First-principles data

According to HISS, a Ge dangling bond (backed by two Ge and one O) with added O near the interface of GeO2 on Ge(001) (0.8 Å into the Ge from interface 1) (remark: one site in one model; shallow levels aren't counted; a lower structure may be missing; the passivant also bonds to other atoms; includes a wider rearrangement of the stack; its depth differs with its charge) has a most stable defect charge state with the Fermi energy at the top of the germanium valence band of 1 e and a stable charge state at the Ge CBM of -1 e.